Simulation summary

SrCa3Hg8 in Cm by hybrid DFT (HSE06) (remark: doubtful: the reference from which the result counts may be unsound) → mixing energy relative to CaHg₂ and SrHg₂ in the Imma structure 6.899 meV per atom